DFT results

GaAl5As6 (C2/m) by r2SCAN (remark: doubtful: it includes the strain energy of another functional's geometry) → formation energy per atom -0.25 eV per atom
epsilon-tantalum(III) nitride (P-62m) by PBEsol → formation energy per atom -1.36 eV per atom; vs observed: TaN (hexagonal): formation enthalpy -252.5 kJ/mol
Bi2SSeTe (R3m), sheet, 1 layer by r2SCAN+D3(BJ)+SOC (remark: doubtful: it includes the strain energy of another functional's geometry) → formation energy per atom -0.18 eV per atom
HfSTe (P3m1) by LDA (remark: doubtful: it includes the strain energy of another functional's geometry) → formation energy per atom -1.29 eV per atom
Pt6CoPdSi8 (Pm) by PBEsol → formation energy per atom -0.72 eV per atom
Bi4Se2S3Te (Cm) by PBE+D3 → formation energy per atom -0.35 eV per atom
wurtzite CdS (P63mc) by PBE → formation energy per atom -0.64 eV per atom; vs observed: formation enthalpy -162 kJ/mol (α (hexagonal), 298 K)
RhCoAl2 (P4/mmm) by PBE → formation energy per atom -0.83 eV per atom
Rb3Bi (P63/mmc) by PBE → formation energy per atom -0.35 eV per atom
Hf4CN2 (I4/mmm) by WC (remark: doubtful: it includes the strain energy of another functional's geometry) → formation energy per atom -1.55 eV per atom
In3Al3S2Se4 (Cm) by PBE+D3(BJ) → formation energy per atom -0.60 eV per atom
Na5ReO6 (C2/m) by PBEsol → formation energy per atom -1.76 eV per atom
Na2AuSb (Cmcm) by PET-OMat-S (machine-learned potential) → formation energy per atom -0.47 eV per atom
GeSi9 (R3m) by PET-OMAD-S (machine-learned potential) → formation energy per atom 0.00 eV per atom
In3Ga3B2N8 (Cm) by LDA (remark: doubtful: it includes the strain energy of another functional's geometry) → formation energy per atom -0.41 eV per atom
SnGeSe4 (C2/m) by rVV10 (remark: doubtful: it includes the strain energy of another functional's geometry) → formation energy per atom -0.15 eV per atom
HfSnO4 (Cmmm) by LAK (remark: doubtful: it includes the strain energy of another functional's geometry) → formation energy per atom -2.98 eV per atom
InGaSbAs (Pm) by PBE → formation energy per atom -0.17 eV per atom
orthorhombic nickel monogermanide by SevenNet-l3i5 (machine-learned potential) → formation energy per atom -0.32 eV per atom
TlGaSe2 (thallium gallium selenide) (I4/mcm) by SevenNet-l3i5 (machine-learned potential) → formation energy per atom -0.57 eV per atom
1T-HfSe2 (P-3m1) by MACE-MPA-0+D3(BJ) (machine-learned potential) → formation energy per atom -1.38 eV per atom
HfZrV2S3Se5, freestanding sheet by PBEsol → formation energy per atom -1.05 eV per atom
CoNiAl2 (Pmma) by PET-OMat-S (machine-learned potential) → formation energy per atom -0.62 eV per atom
Al12SbP3As8 (Cm) by PET-MAD-S 1.6 (machine-learned potential) → formation energy per atom -0.60 eV per atom
ZrTi (C2/m) by MACE-MPA-0 (machine-learned potential) → formation energy per atom 0.05 eV per atom
W2TaMoSe8, freestanding sheet by PBE → formation energy per atom -0.63 eV per atom
Pt3Au (C2/c) by PBE (remark: doubtful: it includes the strain energy of another functional's geometry) → formation energy per atom 0.08 eV per atom
VRuCoNiSi8 (Cm) by MS2 (remark: doubtful: it includes the strain energy of another functional's geometry) → formation energy per atom -0.12 eV per atom
CaFI (P63/mmc) by SevenNet-0 (machine-learned potential) → formation energy per atom -2.68 eV per atom
Mg2Sn2As3 (R3m) by r2SCAN (remark: doubtful: it includes the strain energy of another functional's geometry) → formation energy per atom -0.26 eV per atom
Mg3SSe2 (P3m1) by PBE → formation energy per atom -1.30 eV per atom
HfZr2Se5Te (Cm) by PBE (remark: doubtful: it includes the strain energy of another functional's geometry) → formation energy per atom -1.30 eV per atom